First-principles data

According to PBE0-D3(BJ)/SMD//B3LYP-D4, the aqueous cleavage of the Si-O bond of SiF3-OAl(OH)3⁻ (a cluster model of a silicate of Al) by HF with H3O⁺ (3 further explicit waters, etchant at 1 mol/L, its parts already together, associative path) (remark: this method missed its lab check; in ωB97M-V/SMD it lies below a neighboring minimum, so is no barrier from that side; includes the metal's uptake of water; the metal may hold too few waters; forms with a further bridge, which can be much lower, were left out) has a relative Gibbs energy of TS4 (hydrogen transfer, 25 °C, separated reactants taken as zero) of -32.1 kJ/mol.